Calculated properties

formula & symmetry & expt. & functional & remark & E$_{f}$ [eV atom⁻¹] \\
\hline
Ca$_{2}$Li$_{2}$HfSe$_{5}$ & C2/m, No. 12 & - & rev-vdW-DF2 & - & -1.60 \\
calcium bromide (CaBr$_{2}$) & Fm$\bar{3}$m, No. 225 & CaBr2 (Pnnm): formation enthalpy = -682.8 kJ/mol & r2SCAN meta-GGA & - & -2.35 \\
Ta2PtAl3 & R-3m & - & AM05 & doubtful: it includes the strain energy of another functional's geometry & -0.59 \\
TeP$_{2}$O$_{6}$F$_{2}$ & P$\bar{3}$, No. 147 & - & SevenNet-0+D3(BJ) (machine-learned potential) & - & -1.98 \\
Zr$_{2}$In & P6$_{3}$/mmc, No. 194 & - & r2SCAN+D3(BJ) & - & -0.37 \\
FeNi$_{7}$ & Fm$\bar{3}$m, No. 225 & - & r2SCAN meta-GGA & - & -0.05 \\
Ba$_{9}$TeSe$_{2}$ & C2/m, No. 12 & - & AM05 & doubtful: it includes the strain energy of another functional's geometry & -0.87 \\
BeZnSi$_{2}$Sb$_{4}$ & I$\bar{4}$, No. 82 & - & DFT (PBEsol) & - & 0.08 \\
MgZn$_{3}$Hg$_{2}$S$_{5}$Se & Cm, No. 8 & - & DFT-LDA & doubtful: it includes the strain energy of another functional's geometry & -0.72 \\
Co$_{4}$HfTaSi$_{4}$ & Cmmm, No. 65 & - & r2SCAN meta-GGA & - & -0.56 \\
CrMo$_{2}$Pd$_{6}$Zn$_{3}$ & Cmmm, No. 65 & - & SevenNet-l3i5 (machine-learned potential) & not the ground state; doubtful: it relaxed to a cell whose proportions differ from the given one's by over 8% & -0.24 \\
Cd$_{6}$TeS$_{4}$Se & Cm, No. 8 & - & AM05 & doubtful: it includes the strain energy of another functional's geometry & -0.56 \\